Simulation summary

DFT-r2SCAN gives BiICl2 [C2/m] a DOS effective mass of electrons mde of 0.80 m0, an electron effective mass in the lightest direction of 0.51 m0, an effective electron mass mn* in the direction of largest mass of 2.17 m0, an energy separation to the next conduction band at the CBM of 0.45 eV, a hole DOS mass of 1.51 m0 and a hole effective mass in the lightest direction of 1.03 m0.
r²SCAN+rVV10 gives YInF6 [Pmn21] a DOS effective mass of electrons mde of 0.62 m0, an electron effective mass in the lightest direction of 0.54 m0, an effective electron mass mn* in the direction of largest mass of 0.71 m0, an energy separation to the next conduction band at the CBM of 2.47 eV, a hole DOS mass of 22.48 m0 and a hole effective mass in the lightest direction of 3.16 m0.
DFT-r2SCAN gives TlScF6 [R-3] a DOS effective mass of electrons mde of 0.94 m0, an electron effective mass in the lightest direction of 0.92 m0, an effective electron mass mn* in the direction of largest mass of 1.01 m0, an energy separation to the next conduction band at the CBM of 3.28 eV, a hole DOS mass of 15.31 m0 and a hole effective mass in the lightest direction of 7.94 m0.
r²SCAN+rVV10 predicts that GaTlF6 [R-3, no. 148] has a DOS effective mass of electrons mde of 0.56 m0, an electron effective mass in the lightest direction of 0.53 m0, an effective electron mass mn* in the direction of largest mass of 0.60 m0, a hole DOS mass of 10.45 m0, a hole effective mass in the lightest direction of 3.81 m0 and a maximum eigenvalue of the hole effective-mass tensor of 4.70 m0.
DFT-r2SCAN gives TlBiF8 [Cmmm] a DOS effective mass of electrons mde of 1.31 m0, an electron effective mass in the lightest direction of 1.05 m0, an effective electron mass mn* in the direction of largest mass of 1.53 m0, an energy separation to the next conduction band at the CBM of 3.20 eV, a hole DOS mass of 8.59 m0 and a hole effective mass in the lightest direction of 2.68 m0.
r²SCAN+rVV10 gives BiYCl6 [R3, no. 146] a DOS effective mass of electrons mde of 6.03 m0, an electron effective mass in the lightest direction of 4.41 m0, an effective electron mass mn* in the direction of largest mass of 15.66 m0, an energy separation to the next conduction band at the CBM of 0.51 eV, a hole DOS mass of 14.10 m0 and a hole effective mass in the lightest direction of 6.03 m0.
r²SCAN+rVV10 predicts that CaHg2F6 [I4/mmm] has a DOS effective mass of electrons mde of 0.44 m0, an electron effective mass in the lightest direction of 0.43 m0, an effective electron mass mn* in the direction of largest mass of 0.50 m0, an energy separation to the next conduction band at the CBM of 2.63 eV, a hole DOS mass of 20.33 m0 and a hole effective mass in the lightest direction of 8.52 m0.
r²SCAN+D4 gives kyawthuite (BiSbO4) a DOS effective mass of electrons mde of 1.25 m0, a closest approach in energy of the next band to the lowest conduction band in the vicinity of the CBM of 0.77 eV, an electron effective mass in the lightest direction of 0.45 m0, an effective electron mass mn* in the direction of largest mass of 4.32 m0, an energy separation to the next conduction band at the CBM of 0.84 eV and a hole DOS mass of 4.96 m0.
r²SCAN+rVV10 predicts that InScF6 [P312, no. 149] has a DOS effective mass of electrons mde of 0.79 m0, an electron effective mass in the lightest direction of 0.74 m0, an effective electron mass mn* in the direction of largest mass of 0.96 m0, an energy separation to the next conduction band at the CBM of 1.43 eV, a hole DOS mass of 22.96 m0 and a hole effective mass in the lightest direction of 8.95 m0.
DFT-r2SCAN gives PbGeO3 [R-3, no. 148] a DOS effective mass of electrons mde of 3.13 m0, an electron effective mass in the lightest direction of 0.76 m0, an effective electron mass mn* in the direction of largest mass of 1.61 m0, an energy separation to the next conduction band at the CBM of 1.10 eV, a hole DOS mass of 1.27 m0 and a hole effective mass in the lightest direction of 0.95 m0.
r²SCAN+rVV10 gives InGaO2Cl2 [P2/c] a DOS effective mass of electrons mde of 0.35 m0, an electron effective mass in the lightest direction of 0.30 m0, an effective electron mass mn* in the direction of largest mass of 0.44 m0, an energy separation to the next conduction band at the CBM of 2.10 eV, a hole DOS mass of 7.81 m0 and a hole effective mass in the lightest direction of 0.97 m0.
r²SCAN+rVV10 predicts that Cd2HgF6 [Immm, no. 71] has a DOS effective mass of electrons mde of 0.39 m0, an electron effective mass in the lightest direction of 0.39 m0, an effective electron mass mn* in the direction of largest mass of 0.40 m0, an energy separation to the next conduction band at the CBM of 4.29 eV, a hole DOS mass of 8.75 m0 and a hole effective mass in the lightest direction of 2.68 m0.
r²SCAN+rVV10 predicts that PbLi2F6 [P-31m, no. 162] has a DOS effective mass of electrons mde of 0.95 m0, an electron effective mass in the lightest direction of 0.96 m0, an effective electron mass mn* in the direction of largest mass of 1.03 m0, an energy separation to the next conduction band at the CBM of 5.00 eV, a hole DOS mass of 21.82 m0 and a hole effective mass in the lightest direction of 3.44 m0.